transition-state theory on PBEsol with r²SCAN+rVV10's prefactor run on single aluminum atom on the (110) face of copper (remark: the same calculation in r2SCAN+rVV10 missed its lab check on barriers; the prefactor is assumed, and may be tenfold off) finished: per-path rate constant for adatom exchange with a surface atom at 25 °C = 4.1e+08 s⁻¹, per-path rate constant for adatom exchange with a surface atom at 100 °C = 2.5e+09 s⁻¹, per-path rate constant for adatom exchange with a surface atom at 250 °C = 2e+10 s⁻¹, per-path rate constant for adatom exchange with a surface atom at 400 °C = 6.4e+10 s⁻¹